Compound, Method, Remark, Total thermal conductivity κ at 300 K [W/(m·K)], 300 K electronic heat conductivity λe [W/(m·K)], κL(300 K) [W/(m·K)]
amorphous W55P24Si21, DFT (r2SCAN), a learned potential made the glass; this method failed its lab check, 3.75, 3.31, 0.44
non-crystalline Zr78P22 (at.%), DFT (r2SCAN), a learned potential made the glass; this method failed its lab check, 4.44, 3.90, 0.54
non-crystalline Ni65Zn35 (at.%), DFT (r2SCAN), a learned potential made the glass; some cells are partly ordered; this method failed its lab check, 8.62, 7.71, 0.91
non-crystalline Ni50W12B38 (at.%), DFT (r2SCAN), a learned potential made the glass; this method failed its lab check, 4.91, 4.25, 0.66